Simulation summary

HfZrTi2Te8 in C2/m
functional: PET-OMat-S (machine-learned potential)
remark: doubtful: it includes the strain energy of another functional's geometry
E_f: -0.77 eV atom⁻¹

Cs4Te3Se3 in P1
functional: DFT-r2SCAN
E_f: -0.99 eV atom⁻¹